B2 RuTa (Pm$\bar{3}$m) / r²SCAN / tantalum 5d occupation number per atom: 3.8 / occupied Ta 5d band centre relative to E$_F$: -3.67 eV / ruthenium 4d occupation number per atom: 7.3 / occupied Ru 4d band centre relative to E$_F$: -3.68 eV
YCo2BP (I4mm) / r²SCAN / phosphorus 3p occupation number per atom: 3.7 / occupied P 3p band centre relative to E$_F$: -4.90 eV
tetragonal Ca$_2$Ge$_3$MnNi$_4$ (P$\bar{4}$m2) / r²SCAN / manganese 3d occupation number per atom: 5.6 / occupied Mn 3d band centre relative to E$_F$: -3.11 eV / nickel 3d occupation number per atom: 8.9 / occupied Ni 3d band centre relative to E$_F$: -2.07 eV / germanium 4s occupation number per atom: 1.6 / occupied Ge 4s band centre relative to E$_F$: -9.12 eV
monoclinic C$_8$H$_{12}$FeKN$_8$ (C2/c) / r2SCAN+rVV10 / nitrogen 2p occupation number per atom: 3.7 / N 2p-band center vs. VBM (occupied states): -3.81 eV / hydrogen 1s occupation number per atom: 0.5 / H 1s-band center vs. VBM (occupied states): -5.95 eV
trigonal F$_6$GaLiSi (P312) / r²SCAN / fluorine 2p occupation number per atom: 5.6 / F 2p-band center vs. VBM (occupied states): -4.00 eV
tetragonal As$_3$BiLa$_2$Pd$_4$ (P$\bar{4}$m2) / r²SCAN / lanthanum 5d occupation number per atom: 2.0 / occupied La 5d band centre relative to E$_F$: -2.58 eV / lanthanum 4f occupation number per atom: 0.2 / occupied La 4f band centre relative to E$_F$: -1.93 eV / palladium 4d occupation number per atom: 9.3 / occupied Pd 4d band centre relative to E$_F$: -3.34 eV
Na3La9O3(BO3)8 (P-62m) / r²SCAN / lanthanum 5d occupation number per atom: 1.1 / La 5d-band center vs. VBM (occupied states): -2.64 eV / lanthanum 4f occupation number per atom: 0.2 / La 4f-band center vs. VBM (occupied states): -1.65 eV / boron 2p occupation number per atom: 1.0 / B 2p-band center vs. VBM (occupied states): -4.25 eV
orthorhombic Cu$_2$IrNpO$_8$ (Cmmm) / r2SCAN+U / iridium 5d occupation number per atom: 6.1 / Ir 5d-band center vs. VBM (occupied states): -5.00 eV / oxygen 2p occupation number per atom: 4.7 / O 2p-band center vs. VBM (occupied states): -3.52 eV